Computed values

At the DFT-r2SCAN level, F diffusion along the Σ9 (221)[1-10] symmetric tilt grain boundary in fcc Rh (remark: this method missed its lab check) shows a segregation energy from the energetically most favorable site in bulk rhodium (negative if exothermic) of -1.23 eV.